Computed values

Compound	System	Method	Remark	I_IR per cell (E ⊥ surface) [km/mol]
low-cristobalite SiO2(101) (single-silanol coverage: 4.9 nm⁻²)	band of the O-H stretch of weakly hydrogen-bonded OH bonded to Si (the higher in wavenumber of 2 such; 2 modes per cell) at the reacting site before the step O-H* + HfCp(NMe2)3 → O-Hf(NMe2)3* + CpH, cell area 1.6 nm²	GGA-PBEsol	not checked against measurements	3.4
Si(100)-(2×1) surface made up of H–Si–Si–OH dimers with all OH groups on one side of the row	band of the bend of OH bonded to Si (mixed with the Si-O stretch of OH bonded to Si; motion of the slab's own bonds; one mode per cell) at the reacting site after the step O-H* + O-MoO2Cl* → (O)2MoO2* + HCl (earlier: MoO2Cl2 binds at O-H and loses Cl as HCl), cell area 1.2 nm²	r2SCAN+rVV10	not checked against measurements; the product may have lower forms	7.7